Calculated properties

Formula & Symmetry & System & Theory & Result \\
\hline
hexagonal Al$_2$RuTi & P-6m2, no. 187 & - & BEEF-vdW & near-Fermi-level density of states (DOS, window half-width ≈ 0.2 eV) 0.638 states/eV per atom; average Fermi velocity 3.221 10⁵ m/s \\
tetragonal Al$_2$CuPd & P4/mmm, no. 123 & - & rMS-RPBEl & near-Fermi-level density of states (DOS, window half-width ≈ 0.2 eV) 0.209 states/eV per atom; average Fermi velocity 11.04 10⁵ m/s \\
tetragonal Ga$_2$ZnZr & P4/mmm, no. 123 & - & PBEsol+SOC & near-Fermi-level density of states (DOS, window half-width ≈ 0.2 eV) 0.262 states/eV per atom; average Fermi velocity 8.466 10⁵ m/s \\
orthorhombic Ge$_2$MoSi$_2$Ti & Amm2, no. 38 & under uniaxial strain of -1% in the [001] direction & r2SCAN meta-GGA & near-Fermi-level density of states (DOS, window half-width ≈ 0.2 eV) 0.390 states/eV per atom; elastic strain energy 1.527 meV per atom; uniaxial normal stress (compression negative) -3.318 GPa \\
tetragonal Ge$_2$HfTaV$_2$ & P4mm, no. 99 & - & WC & near-Fermi-level density of states (DOS, window half-width ≈ 0.2 eV) 0.411 states/eV per atom \\
Ag3CuAu2Sn2 & Amm2 & - & r2SCAN meta-GGA & near-Fermi-level density of states (DOS, window half-width ≈ 0.2 eV) 0.258 states/eV per atom \\
monoclinic ordered AlGe$_{0.5}$Si$_{0.5}$ & Cm, no. 8 & - & DFT (PBEsol) & near-Fermi-level density of states (DOS, window half-width ≈ 0.2 eV) 0.422 states/eV per atom; isotropically averaged Drude plasma energy 8.465 eV; direction-averaged ρλ 7.801 10⁻¹⁶ Ω m² \\
tetragonal MoNb$_4$ & I4/m, no. 87 & - & PBEsol+SOC & near-Fermi-level density of states (DOS, window half-width ≈ 0.2 eV) 1.166 states/eV per atom \\